DFT results

With HSE06, we obtain for the (101̄0) Ca₂Mg₃Ag surface [P6₃/mmc, hexagonal] (5.3 Å film) (remark: doubtful: it includes the strain energy of another functional's geometry) a surface energy γ of 0.7 J/m2.

Calculations on the (100) Pb₅Se₂Te₃ surface [I4/mmm, tetragonal] (4.5 Å film) with HSE12 (remark: doubtful: it includes the strain energy of another functional's geometry) yield a surface energy γ of 0.2 J/m2.

Calculations on the (112̄0) CoAl surface [P3m1, trigonal] (8.0 Å film) with r2SCAN yield a surface energy γ of 1.7 J/m2.

Calculations on the (110) Mg₄GaSn₅ surface [P4/mmm, tetragonal] (9.4 Å film) with r2SCAN+D3(BJ)-ATM yield a surface energy γ of 0.6 J/m2.

With HISS, we obtain for the (110) Ca₃ZrPd₄ surface [P4/mmm, tetragonal] (7.2 Å film) (remark: doubtful: it includes the strain energy of another functional's geometry) a surface energy γ of 0.9 J/m2.

Calculations on the (101̄0) Nb₂RhAl₃ surface [P6₃/mmc, hexagonal] (9.0 Å film) with r2SCAN+SOC yield a surface energy γ of 2.0 J/m2.

With HSE06, we obtain for the (101) Ta₂Al surface [I4/mcm, tetragonal] (13.9 Å film) (remark: doubtful: it includes the strain energy of another functional's geometry) a surface energy γ of 2.6 J/m2.

Calculations on the (110) fluorite NpO₂ surface (3.8 Å film) with MACE-MPA-0 (machine-learned potential) yield a surface energy γ of 0.9 J/m2.

With PET-OMAD-S (machine-learned potential), we obtain for the (101̄0) AuBi₂Sb surface [R3̄m, rhombohedral] (5.0 Å film) a surface energy γ of 0.3 J/m2.

Calculations on the (101) Ti₂Ta₂NbRu₅ surface [P4/mmm, tetragonal] (12.0 Å film) with PBEsol yield a surface energy γ of 3.0 J/m2.

Calculations on the (001) Rh₅CuAl₆ surface [Immm, orthorhombic] (6.4 Å film) with rev-vdW-DF2 (remark: doubtful: it includes the strain energy of another functional's geometry) yield a surface energy γ of 1.7 J/m2.

Calculations on the (001) V₄Al₅ surface [I4/mmm, tetragonal] (5.3 Å film) with r2SCAN+rVV10 yield a surface energy γ of 2.1 J/m2.

Calculations on the (100) TaSi₂C₃ surface [I4̄m2, tetragonal] (7.9 Å film) with PBEsol yield a surface energy γ of 2.0 J/m2.

Calculations on the (100) Ni₆SnSe₂ surface [I4mm, tetragonal] (7.3 Å film) with HSE06 (remark: doubtful: it includes the strain energy of another functional's geometry) yield a surface energy γ of 1.2 J/m2.

Calculations on the (0001) surface of PtCu3 [P63/mmc] (6.3 Å film) with TM (remark: doubtful: it includes the strain energy of another functional's geometry) yield a surface energy γ of 2.0 J/m2.

With r2SCAN, we obtain for the (100) surface of SrSeO3 [P21/m] (16.9 Å film) a surface energy γ of 0.7 J/m2.

With HSE06, we obtain for the (001) TiGa surface [I4₁/amd, tetragonal] (9.6 Å film) (remark: doubtful: it includes the strain energy of another functional's geometry) a surface energy γ of 1.5 J/m2.

With PBEsol, we obtain for the (100) K2NiF4-type Ca₂SiO₄ surface (8.9 Å film) a surface energy γ of 1.3 J/m2.

With HSE03, we obtain for the (101) tetragonal rutile VO₂ surface (11.9 Å film) (remark: doubtful: it includes the strain energy of another functional's geometry) a surface energy γ of 0.9 J/m2.

With r2SCAN, we obtain for the (110) surface of Au5AgZn4 [P4/mmm] (6.4 Å film) a surface energy γ of 0.9 J/m2.

Calculations on the (110) surface of SrMg4 [I4/m] (10.2 Å film) with HISS (remark: doubtful: it includes the strain energy of another functional's geometry) yield a surface energy γ of 0.7 J/m2.

Calculations on the (010) Mg₂ScSn₃ surface [Cmmm, orthorhombic] (7.1 Å film) with LDA yield a surface energy γ of 0.6 J/m2.

With LAK, we obtain for the (100) Hg₃STe₂ surface [I4̄m2, tetragonal] (4.5 Å film) (remark: doubtful: it includes the strain energy of another functional's geometry) a surface energy γ of 0.1 J/m2.

With PBEsol, we obtain for the (100) Ti₂RuSi₂ surface [P4/mbm, tetragonal] (12.3 Å film) a surface energy γ of 2.5 J/m2.

With HISS, we obtain for the (100) surface of RbCl2 [I4/mmm] (11.2 Å film) (remark: doubtful: it includes the strain energy of another functional's geometry) a surface energy γ of 0.2 J/m2.

With PBEsol, we obtain for the (010) surface of Nb2Co3Cu [Ama2] (12.3 Å film) a surface energy γ of 2.7 J/m2.

With PBEsol, we obtain for the (101̄1) Ni₄Zn surface [R3̄m, rhombohedral] (4.3 Å film) a surface energy γ of 2.3 J/m2.

With r2SCAN, we obtain for the (10-10) surface of IrRhPd [P-3m1] (9.4 Å film) a surface energy γ of 2.4 J/m2.

With PBEsol, we obtain for the (101̄1) U₂PN₂ surface [P3̄m1, trigonal] (5.8 Å film) a surface energy γ of 2.1 J/m2.

With SevenNet-l3i5 (machine-learned potential), we obtain for the (112̄0) Ti₄AuAsN₂ surface [P6̄m2, hexagonal] (7.7 Å film) a surface energy γ of 1.4 J/m2.

Calculations on the (112̄0) MgCd₃S₃Se surface [P3m1, trigonal] (8.3 Å film) with LDA (remark: doubtful: it includes the strain energy of another functional's geometry) yield a surface energy γ of 0.5 J/m2.

Calculations on the (001) surface of Na3NbSe4 [I-43m] (18.4 Å film) with HSE06 yield a surface energy γ of 0.2 J/m2.